Calculated properties

Compound  Symmetry  System  Method  Remark  Result
TiAu4  C2/m  Ga dopant on an Au site, 1 in 24  vdW-DF3-opt1  -  density of states within about 0.4 eV of the Fermi energy 0.762 states/eV per atom
ilmenite-type zinc tin trioxide  -  Re dopant on a Zn site, 1 in 8  LDA  doubtful: it includes the strain energy of another functional's geometry  ΔE_sub 3.79 eV